With r2SCAN, we obtain for molybdenum disilicide (No. 139) (C11b structure, under a constant hydrostatic pressure of 4 GPa, in tension along [100], other stresses relaxed, stress and strain counted from the hydrostatic state) (remark: past the first instability in r2SCAN) a lateral strain in the [010] direction at 15% elongation of -3.4 %, a lateral strain in the [010] direction at 16.2% elongation of -3.9 %, a lateral strain in the [010] direction at 17.5% elongation of -4.9 % and a lateral strain in the [010] direction at 20% elongation of -8.0 %.